We ran ωB97M-V//ωB97X-D3(BJ) on the gas-phase proton-transfer reaction Pt(CH3O)Cl(CO)2 + CH3OH → Pt(CH3O)2(CO)2 + HCl and found that its κ_Eckart (highest TS, 100 °C) is 1, its κ_Eckart (highest TS, 200 °C) is 1, its κ_Eckart (highest TS, 300 °C) is 1 and its κ_Eckart (highest TS, 400 °C) is 1.
When the product complex of the gas-phase ligand exchange Ir(hfac)(CO)2 + BH3 → IrH(CO)2 + BH2OC(CF3)(CHC(CF3)(O)) (singlet; hfac: hexafluoroacetylacetonate) is calculated with ωB97X-D3(BJ), the distance between the Ir and O atoms whose bond is broken in the reaction is 2.16 Å, the Ir–O Mayer BO (bond cleaved in the reaction) is 0.39, the distance between the B and H atoms whose bond is broken in the reaction is 3.56 Å, the B–H Mayer BO (bond cleaved in the reaction) is 0.00, the Ir-H internuclear distance for the bond formed in going from reactants to products is 1.60 Å and the Mayer bond order of the new Ir–H bond made by the reaction is 0.82.
We ran optB88-vdW//rev-vdW-DF2 on the reaction CH3CHCH2* → CH3CHCH* + H* on Al-terminated NiAl(100) (remark: the same calculation in rev-vdW-DF2 missed its lab check) and found that its barrier height from the adsorbed reactant to the transition state is 1.24 eV and its transition-state energy referenced to the vapour-phase reactant is -0.53 eV.
We ran PBEsol on HSE06 geometries on the Va_O-Va_Y complex in cubic Y2O3 (Ia-3) (charge 0, spin 1/2, on the Y site with 6 O at a mean 2.28 Å, about C1 symmetry, nucleus: Y with 6 O at 2.21 to 2.36 Å, 2.34 Å from the atom with the most spin) (remark: this charge is never the stable one; the isotropic part lacks core polarization) and found that its ⁸⁹Y isotropic hyperfine coupling constant is 5.55 MHz and its A_dip(⁸⁹Y) (A∥ = A_iso + 2A_dip) is 0.08 MHz.
When a shorted MIM capacitor with a wurtzite Al0.67Sc0.33N(0001) dielectric and W(110) electrodes (8 cation planes thick, ordered alloy with zigzag chains of the rarer cation, bcc W strained to fit the film, abrupt single-domain model, with 2/3 N added for each outermost cation at its top interface, at the top electrode) is calculated with TASK on r2SCAN+rVV10 geometries (remark: the same calculation in r2SCAN+rVV10 missed its lab check; an electrode reconstructed; includes any change in the interface's bonding), the Φ_n(P away from electrode) − Φ_n(P toward electrode) is -0.08 eV.
We ran DFT-HSE06 on the point defect Cr_Dy in cubic Dy2O3 (on the 8a site with 6 O neighbours at a mean 2.28 Å) (remark: this method missed its lab check on levels) and found that its zero-phonon line for electron capture in charge state +1 is 4.02 eV, its reorganisation energy λ for electron capture by a centre of charge +1 is 1.16 eV, its ⟨ħω⟩ (e⁻ capture, initial q = +1) is 71 meV, its lower bound on the Huang–Rhys factor S for electron capture in charge state +1 is 16.4, its classical nonradiative multiphonon (NMP) barrier for electron capture in charge state +1 is 1.75 eV and its PL peak position for radiative electron capture by the +1 charge state is 2.86 eV.
When an O atom (bonded to 3 In and 1 Ga; 2.34 Å from the defect) at an O vacancy (charge 0; the missing O was bonded to 2 In and 2 Ga; nearest metals In at 1.8 Å, Ga at 1.8 Å, In at 2.1 Å, Ga at 2.3 Å and Ga at 3.7 Å) in amorphous indium gallium oxide with an atomic In:Ga ratio of 2:1 is calculated with HSE06 on r2SCAN geometries (remark: such values missed their lab check; a learned potential made the glass), the ¹⁷O quadrupole coupling constant (C_Q) is 3.85 MHz.
We ran DFT-r2SCAN on interstitial H at the NiAl(110)/N-terminated wurtzite AlN(000-1) coincidence interface (most stable site, one solute atom per 0.93 nm², matched at 8:11 surface cells, rotated by 12.4°, AlN strained by 3.7% and -2.7%) (remark: an idealized interface, with no sites tried inside the AlN) and found that its shortest H-Ni distance from the solute is 1.66 Å, its shortest H-Al distance from the solute is 1.94 Å, its atoms-in-molecules (AIM) charge of the H solute atom is -0.49 e and its Voronoi cell volume of the H solute is 11.0 Å^3.
We ran harmonic transition-state theory on RPBE//rev-vdW-DF2 on SiH2Cl2* → SiH2Cl* + Cl* on Ni/Si-terminated NiSi(111) with 1.9 (Cp) per nm² already adsorbed (1.54 nm² cell) (remark: getting through the layer probably has a higher barrier; only an estimate, as no saddle converged) and found that its log₁₀(k_−1/s⁻¹), reverse step, per site with θ = 1 for each reacting adsorbate, T = 300 °C is -1.9 and its common logarithm of the reaction probability per surface collision from the gas phase at 300 °C, layer blocking not included is -8.1.
When CH2NCH2* → CH2NCH* + H* on Pt(111) is calculated with rev-vdW-DF2 (remark: not checked against measurements), the reaction energy with each species adsorbed separately is -0.06 eV.
We ran DFT-HSE06 on Ga on Zr's site next to Ta on Zr's site in monoclinic ZrO2 (P21/c) (charge -1, spin 1/2, about C1 symmetry, nucleus: Ta with 7 O at 2.02 to 2.22 Å, part of the defect and with the most spin) (remark: transition-metal guests' couplings missed their lab check; much of the isotropic part may be the PAW potential's error; the PAW potential made test molecules' isotropic parts too large; the orbital term is left out, and may be large; the isotropic part lacks core polarization; in a test radical the isotropic part was over 25% off the all-electron value) and found that its smallest-magnitude principal value of the ¹⁸¹Ta hyperfine coupling tensor is -263 MHz, its ¹⁸¹Ta hyperfine matrix eigenvalue with the middle absolute value is -461 MHz and its ¹⁸¹Ta A-tensor principal component with the largest absolute value is -501 MHz.
When a Ti atom (bonded to 4 O, and to O of the surface) of intact adsorbed Ti(OMe)4 on hydroxylated α-Al2O3(0001), with 15.3 bridging OH per nm² (coverage 0.73 per nm²) is calculated with PBEsol ΔSCF on r2SCAN+rVV10 geometries (remark: its lab check passed, but had no case like this; its calibration, in a metal, may not carry over; less sure, as electrons probably drifted into a level that the hole pulls down; less sure for a transition metal in a compound), the BE(Ti 2p3/2) relative to E_vac of the surface prior to adsorption (single-line experimental calibration) is 461.69 eV.